| Formula | Space group | Case | Method | Remark | Result | experiment |
|---|---|---|---|---|---|---|
| PbSn2S3 | #2 | neutral tin-on-lead antisite, supercell size: 36 atoms | LDA | - | theoretical largest eigenvalue gap in the neighborhood of the Fermi level 0.818 eV; theoretical E_gap (HOMO-LUMO) 0.818 eV | - |
| La2NiGaO6 | C2/m | - | HISS | - | theoretical largest eigenvalue gap in the neighborhood of the Fermi level 1.713 eV; theoretical E_gap (HOMO-LUMO) 1.713 eV; largest atomic spin magnetic moment 0.929 Bohr magnetons | - |
| NaSrLaBr6 | P3 | neutral Br interstitial, 27-atom cell | PBEsol | - | theoretical largest eigenvalue gap in the neighborhood of the Fermi level 1.840 eV; theoretical E_gap (HOMO-LUMO) 0.467 eV | - |
| Cs2Au2SnS4 | #15 | bismuth-on-tin substitution, 1 out of 4 | evGW0@r²SCAN | - | theoretical largest eigenvalue gap in the neighborhood of the Fermi level 1.435 eV; theoretical E_gap (HOMO-LUMO) 1.327 eV | - |
| triclinic CaGe2O5 | - | zinc-on-germanium substitution (site 3 of 3), 1 out of 8 | DD-RSH-CAM | doubtful | theoretical largest eigenvalue gap in the neighborhood of the Fermi level 3.219 eV | - |
| CaAg2SnS4 | #121 | phosphorus-on-sulfur substitution, 1 out of 16 | LDA | - | theoretical largest eigenvalue gap in the neighborhood of the Fermi level 0.802 eV; theoretical E_gap (HOMO-LUMO) 0.000 eV | - |
| NaLiMnS2 | #1 | - | GW (G0W0@HSE06) | - | theoretical largest eigenvalue gap in the neighborhood of the Fermi level 4.156 eV; theoretical E_gap (HOMO-LUMO) 4.156 eV | - |
| In2S3 | #55 | bromine-on-sulfur substitution (site 2 of 3), 1 out of 24 | optB88-vdW | - | theoretical largest eigenvalue gap in the neighborhood of the Fermi level 1.061 eV; theoretical E_gap (HOMO-LUMO) 0.000 eV | undoped In2S3 (β, I41/amd): band gap = 2.1 eV (indirect) |